Calculations on orthorhombic Fe₂PtNi (space group Cmmm, #65) with GGA-PBEsol yield a length of lattice vector a of 5.137 Å, a cell length b of 7.335 Å, a unit-cell parameter c of 2.612 Å, a crystal density of 12.33 g/cm³, an average nearest-neighbor distance of 2.568 Å and a shortest bond length from Fe to its first coordination sphere of 2.568 Å. Calculations on rhombohedral B₄Ge (space group R-3m, #166) with MACE-MPA-0 (machine-learned potential) yield a heat of formation of 0.3 eV per atom. Calculations on K3Ru2OBr10 (space group I4/mmm) with GGA-PBEsol yield a heat of formation of -1.0 eV per atom. With r²SCAN, we obtain for tetragonal Y₂Sc₄GaN₇ (space group I4mm, #107) (remark: doubtful: it includes the strain energy of another functional's geometry) a heat of formation of -1.8 eV per atom.